Simulation summary

ZnO:V (P63mc, [V] = 2.6×10²¹ cm⁻³, 6.25% of Zn sites), neutral dopants in a periodic supercell, undoped r2SCAN lattice parameters, without SOC / TASK on r²SCAN geometries (remark: not checked against measurements; dopant states pin the Fermi level, so the carrier count is an estimate) / calculated mean energy of the majority-spin V d level in the gap relative to the VBM: 1.95 eV / calculated minimum energy of the spin-majority V d level in the band gap, measured from the valence band maximum: 1.89 eV / calculated upper band edge of the in-gap V d level (majority spin) above the VB edge: 2.04 eV / percent occupancy of the majority-spin V d level in the forbidden gap: 100 % / localisation on the V atom of the majority-spin in-gap V d band: 83 %